{"formula": "(101)-oriented alpha-cristobalite SiO2 with a silanol number of 4.9 OH/nm2 (all single silanols)", "case": "reaction O-SiH3* + iPrOH → O-SiH2(OiPr)* + H2 (co-reactant's ligand exchange; following O-H* + SiH3(NiPr2) → O-SiH3* + HNiPr2; the grafted Si is bonded to one O of the surface), slab area 1.63 nm² per cell", "xc": "RPBE//r²SCAN+rVV10", "remark": "not checked against measurements", "E(pre-reaction complex) − E(surface) − E(gas-phase reactant) [eV]": -0.35, "energy of reaction ΔE_r (reactants and products both separated) [eV]": -0.77, "energy of the adsorbed products relative to the separated reactants, prior to desorption [eV]": -0.77, "volatile by-product desorption energy [eV]": 0.00}